* tetragonal MoPt2 intermetallic in #139: SG4 near-Fermi-level density of states (DOS, window half-width ≈ 0.4 eV) 0.702 states/eV per atom
* orthorhombic MoWIrPt5 intermetallic in #38, 1/1 SL: TASK near-Fermi-level density of states (DOS, window half-width ≈ 0.4 eV) 0.685 states/eV per atom
* tetragonal LiCu2Pd2In intermetallic in #115, 2/2 SL: GGA-PBEsol near-Fermi-level density of states (DOS, window half-width ≈ 0.4 eV) 0.380 states/eV per atom
* tetragonal tantalum manganese phosphide (Ta4MnP) in #124: HSE06 near-Fermi-level density of states (DOS, window half-width ≈ 0.4 eV) 0.530 states/eV per atom
* tetragonal Ta4W2TiAl intermetallic in #123, 2/2 SL: r²SCAN near-Fermi-level density of states (DOS, window half-width ≈ 0.4 eV) 0.883 states/eV per atom
* hexagonal SrMg3Ag2 intermetallic in #191: r²SCAN near-Fermi-level density of states (DOS, window half-width ≈ 0.4 eV) 0.497 states/eV per atom
* monoclinic CaCu2Sn2 intermetallic in #12: HSE06 near-Fermi-level density of states (DOS, window half-width ≈ 0.4 eV) 0.292 states/eV per atom
* Ti6HfAl in P-6m2, 1 + 1 superlattice: HSE06 near-Fermi-level density of states (DOS, window half-width ≈ 0.4 eV) 0.588 states/eV per atom
* rhombohedral tungsten boride (WB2) in #166: HISS near-Fermi-level density of states (DOS, window half-width ≈ 0.4 eV) 0.112 states/eV per atom
* tetragonal TiSeS in #115, 2/2 SL: LDA near-Fermi-level density of states (DOS, window half-width ≈ 0.4 eV) 0.299 states/eV per atom
* tetragonal WBO4 in #82: r²SCAN near-Fermi-level density of states (DOS, window half-width ≈ 0.4 eV) 0.417 states/eV per atom
* hexagonal ZrPt2Ga intermetallic in #194: LDA near-Fermi-level density of states (DOS, window half-width ≈ 0.4 eV) 0.429 states/eV per atom
* orthorhombic Ti6NbMoCu4 intermetallic in #47, 2/2 SL: r²SCAN (remark: doubtful: it relaxed to a cell whose proportions differ from the given one's by over 8%) near-Fermi-level density of states (DOS, window half-width ≈ 0.4 eV) 0.892 states/eV per atom, spin polarisation in the vicinity of the Fermi level 5.89 %, maximum spin magnetic moment on a single atom 1.055 μB
* Zr2V2GeSi in P4mm: LAK near-Fermi-level density of states (DOS, window half-width ≈ 0.4 eV) 0.461 states/eV per atom
* Ba2La4FeCo in R3m, 2 + 2 superlattice: r2SCAN+rVV10 near-Fermi-level density of states (DOS, window half-width ≈ 0.4 eV) 1.081 states/eV per atom
* tetragonal W2RhAg intermetallic in #123: HSE06 near-Fermi-level density of states (DOS, window half-width ≈ 0.4 eV) 0.634 states/eV per atom